Hg₆S₅Se (space group P-4m2) | DFT (PBEsol) (remark: without LO-TO splitting) | top optical phonon 266 cm⁻¹
Ag₂SrSnS₄ (space group C2/m) | r2SCAN meta-GGA | mean distance from the Sr site to its 6 nearest neighbours 2.941 Å
Sr₂RuSnO₆ (space group C2/m) | DFT (PBE) | volume 13.2 Å³ per atom
Co₃Ge₂ (space group P-6m2) | CHGNet 0.3.0 (machine-learned potential) | volume 12.9 Å³ per atom